Crystal  Space group  Case  Functional  Remark  Calculated smallest direct gap [eV]
Mg$_2$ZnTe$_3$  Cc  -  TPSS  -  2.209
(10$\bar{1}$0) 2H-copper aluminum oxide surface  -  12.3 Å thick film  N12-SX  -  3.449
MgHN  Ama2  (110) surface, 3.5 Å film  LAK  -  2.291
(11$\bar{2}$0) CdAlAsSe surface  R3m  6.2 Å thick film  PBEsol  -  1.120
(0 0 1) wolframite-type gallium niobate surface  -  4.9 Å thick film  HISS+SOC  -  5.108
(10$\bar{1}$0) ZrGe$_2$O$_6$ surface  P$\bar{3}$1m  12.7 Å thick film  r²SCAN+rVV10  -  3.451
(0 1 0) ordered InP$_{0.5}$As$_{0.5}$ surface  Pmc2$_1$  21.9 Å thick film  optB86b-vdW  -  0.398
TcCl3  C2/m  sheet, 2 layers  HSE06+D3(BJ)  doubtful  1.087
AuRhO$_2$  P6$_3$/mmc  -  r²SCAN+D3(BJ)  -  1.491
(0 1 0) Sn$_4$OF$_6$ surface  P2$_1$2$_1$2$_1$  10.7 Å thick film  TASK  -  5.007
(0 1 0) InGa$_3$N$_3$As surface  Cm  8.7 Å thick film  HSE06  -  1.071
(10$\bar{1}$0) SrMgSe$_2$ surface  R$\bar{3}$m  9.5 Å thick film  TASK  doubtful: the cells may differ in a second way, such as a distortion that only some of them made, so their differences needn't come from the stated change  2.478